Q: What does r²SCAN-D4//ωB97X-D3(BJ) give for the pre-reactive complex in the gas-phase reaction of MoF5 with CH3CH(CH3)OH forming Mo(CH3CH(CH3)O)F4 and HF (2S+1 = 2) (remark: not checked against measurements)?
A: The enthalpy at 298 K relative to the separated reactants is -108.3 kJ/mol.

Q: What does r²SCAN+rVV10 give for the reaction PH3(g) → PH2* + H* (dissociative adsorption; PH2 goes to the Ga atom and H to the As atom) at two bonded surface atoms (bare Ga and bare As) on clean GaAs(111)A-2×2 (1.66 nm² cell)?
A: The zero-point correction to the activation barrier (from the adsorbed state) is -0.11 eV, the zero-point correction to the transition-state energy (relative to the separated reactants) is -0.04 eV, the zero-point correction to the adsorption energy before reaction is 0.07 eV and the zero-point correction to the reaction energy (from the separated reactants to the product) is 0.02 eV.

Task: estimate the TASK on r²SCAN+rVV10 geometries result for phosphorus-doped 2H-MoSe2 (P63/mmc) at a doping level of 3.2×10²⁰ atoms/cm³ (1% Se-site substitution) (periodically doped bulk layered solid, neutral dopants, cell held at the pristine r2SCAN+rVV10 size and shape, no spin-orbit interaction) (remark: not checked against measurements).
Answer: spectral weight kept by the unfolded band (at the Fermi surface) 60 %, share of the band on P (at the Fermi surface) 8.2 % and share of the band on the replaced atom before doping (at the Fermi surface) 0.3 %

Q: What does transition-state theory with Eckart tunneling on CCSD(T)//ωB97X-D3(BJ) give for the exchange reaction WH2Br3(g) + SiH4(g) → WH3Br2(g) + SiH3Br(g) (remark: not checked against measurements; strong spin-orbit coupling is left out; its basis overbinds saddles with such heavy atoms, so the barrier is probably too low)?
A: The log10 of the rate constant in cm³ molecule⁻¹ s⁻¹ (100 °C, high-pressure limit) is -23.0, the log10 of the rate constant in cm³ molecule⁻¹ s⁻¹ (200 °C, high-pressure limit) is -21.1, the log10 of the rate constant in cm³ molecule⁻¹ s⁻¹ (300 °C, high-pressure limit) is -19.8 and the log10 of the rate constant in cm³ molecule⁻¹ s⁻¹ (400 °C, high-pressure limit) is -18.9.

Q: What does rev-vdW-DF2 give for HI on the (001) face of Al/Cu-terminated η2-CuAl in the b < c < a setting (remark: some starts fell apart, so it may be short-lived)?
A: The shortest bond from adsorbate I to surface Al is 3.10 Å and the I-H bond length within the adsorbate is 1.66 Å.

Task: estimate the r²SCAN result for an N atom (bonded to 5 Ti at 2.05 to 2.12 Å; 2.2 Å from the defect's centre; 4.3 Å into the electrode from the electrode's other outer plane) at a Ti vacancy (4.3 Å into the electrode from the electrode's outer plane) in a stack of monoclinic ZrO2(010) between TiN(001) electrodes with 5.5 more O per nm² (remark: one small model of the interface).
Answer: Bader charge of N (ground state) -1.71 e

Q: What does r²SCAN on HSE06 geometries give for the B_C-Mg_C associate in C (carbon) (Fd-3m, No. 227) (charge +1, spin 1, about C3v symmetry, nucleus: C with 4 C at 1.53 to 1.55 Å, 2.34 Å from the atom with the most spin, mean of 3 alike) (remark: in a test radical the isotropic part was over 25% off the all-electron value)?
A: The isotropic ¹³C hyperfine coupling a is 12.7 MHz and the axial ¹³C hyperfine coupling b (A∥ = a + 2b) is 2.54 MHz.

Q: What does rev-vdW-DF2 give for the reaction Sc(Me-amd)3(g) + SiHCl3(g) → ScSi(s) + 4 C2H2(g) + 4 HCN(g) + 13/2 H2(g) + N2(g) + 3 HCl(g) (Me-amd: N,N'-dimethylacetamidinate) (remark: this method missed its lab check, putting depositions too far uphill)?
A: The electronic reaction energy is 23.08 eV, the reaction free energy with each gas at 1 bar (200 °C) is 9.65 eV, the reaction free energy with each gas at 1 bar (300 °C) is 7.34 eV and the reaction free energy with each gas at 1 bar (400 °C) is 5.01 eV.

Task: estimate the HSE06//r²SCAN+rVV10 result for the removal of one surface atom as SiCl4(g) on 6.5 Cl atoms nm⁻² on initially bare Si0.5Ge0.5(100) with p(2×2) buckled dimers (cell area 1.23 nm²) (remark: not checked against measurements; an upper bound; one random arrangement of the alloy).
Answer: removal energy (at the easiest site found, with any ligands taken from the surface) 2.82 eV

Q: What does HSE06 on r²SCAN geometries give for an O atom (bonded to 2 Ga and 1 Zn; 3.23 Å from the defect) at interstitial H (charge -1; as a hydroxyl; nearest metals Zn at 2.5 Å, Ga at 2.6 Å, Ga at 2.6 Å, Zn at 2.7 Å and Zn at 2.9 Å) in amorphous Ga-Zn oxide (Ga:Zn = 1:1) (remark: such values missed their lab check; a learned potential made the glass; metals trap two of the electrons)?
A: The quadrupole coupling C_Q of ¹⁷O is 4.35 MHz.

Task: estimate the GGA-PBEsol result for a lone Pd ad-atom directly on AlN(10-10), with no layer in between (remark: the same calculation in r2SCAN+rVV10 missed its lab check on metal adatoms).
Answer: adsorption energy from the free atom (negative if bound) -3.061 eV

Task: estimate the r²SCAN result for an O atom (bonded to 2 In and 2 Ga; to 2 In and 1 Ga without the defect; 3.20 Å from the defect) at an O vacancy (charge 0; the missing O was bonded to 2 In and 2 Zn; nearest metals In at 1.9 Å, In at 1.9 Å, Zn at 2.2 Å, Zn at 2.3 Å and Ga at 3.4 Å) in a-InGaZnO4 obtained at a quenching rate of 3 K ps⁻¹ (remark: such values missed their lab check; a learned potential made the glass; the sign means little, as η is near 1).
Answer: quadrupole coupling C_Q of ¹⁷O -3.00 MHz and field-gradient asymmetry η 0.94